First-principles data

monoclinic FeBi₂SnO₆ in P2₁/c, #14 by PBEsol => net moment 0.4 μB per atom
(001) tetragonal Ir₂NiO₆ surface in P4₂/mnm, #136, 4.6 Å thick layer by HSE12s => net moment 0.7 μB per atom
rhombohedral ZrNbFe₃Co in R3m, #160 by r2SCAN (remark: not the ground state; doubtful) => net moment 1.0 μB per atom
monoclinic HfTi₂CrC₄ in C2/m, #12 by LDA => net moment 0.1 μB per atom
Pt₄Ni₅, (100)-cut slab, ~8 Å thick ({110} of the parent cubic lattice), outermost Ni replaced by Cu by r2SCAN => net moment 0.4 μB per atom
(101̄0) hexagonal CrPdAs surface in P6̄2m, #189, 16.8 Å thick layer by r2SCAN => net moment 1.1 μB per atom
(110) tetragonal CoNi₃Cu₂ surface in P4mm, #99, 3.5 Å thick layer by r2SCAN => net moment 0.7 μB per atom
tetragonal Hf₃FeRh₂ in P4/mmm, #123 by HSE06 => net moment 0.3 μB per atom
(101) tetragonal americium oxychloride surface in P4/nmm, #129, 10.2 Å thick layer by HSE06 => net moment 2.0 μB per atom
Co5CuGa4 in P4/mmm, (101) surface, 11.1 Å film by r2SCAN (remark: doubtful) => net moment 0.4 μB per atom
tetragonal rubidium tetrachlorochromate(II) in I4/mmm, #139 by r2SCAN+rVV10 => net moment 0.6 μB per atom
TiVO4 in I41md by HISS => net moment 0.2 μB per atom
monoclinic Ca₂CrNbO₆ in P2₁/c, #14 by HSE12 (remark: not the ground state) => net moment 0.3 μB per atom
tetragonal TbPd₂Ge₂ in I4/mmm, #139 by r2SCAN => net moment 1.2 μB per atom
(112̄0) rhombohedral LaFe₂Si surface in R3m, #160, 5.9 Å thick layer by HSE06 => net moment 1.2 μB per atom
(101̄0) hexagonal Y₃MnAl₃Si₂ surface in P6̄2m, #189, 11.8 Å thick layer by PBEsol (remark: not the ground state) => net moment 0.3 μB per atom